DFT results

Sc2InGaO6 (R3) by HSE (remark: doubtful: it includes the strain energy of another functional's geometry) => energy relative to the composition-weighted average of ScInO3 and ScGaO3 in their R32 forms -1.068 meV per atom